Calculated properties

crystal & space group & system & method & remark & result \\
\hline
Al2SbAs & P-4m2 & Co on Al's site, an ordered alloy & DD-RSH-CAM & spin-orbit coupling matters here, and is left out; may be too deep; less sure for a partly filled d or f shell; this method missed its lab check & acceptor level (0/-) above E$_{v}$ 0.32 eV; acceptor level (0/-) below E$_{c}$ 1.11 eV \\
Mo(110) with no preadsorbed species & - & band of the symmetric C-H stretch of CH2 bonded to C and three Mo (one mode per cell) at the reacting site after the step ZnEt2 → ZnEt* + Et*, 1.1 nm² supercell & DFT-PBEsol & the product may have lower forms & bond length averaged over the stretching bonds 1.145 Å \\